Q: What does PET-OMAD-S (machine-learned potential) give for InGaAl2P4 in P-42m (-2.4% uniaxial strain along [001])?
A: The mean atomic volume is 21.4 Å3/atom.

Task: estimate the GGA-PBEsol result for β-Sn3N4 in P63/m.
Answer: lowest Γ-point phonon frequency excluding acoustic modes (imaginary reported as negative) 35.19 cm-1